DFT results

[HSE06] Li2AgAuTiS4 (space group I222) (remark: doubtful: it includes the strain energy of another functional's geometry): Li2Ag2TiS4–Li2Au2TiS4 mixing energy (I-42m endmembers as reference) = -0.668 meV/atom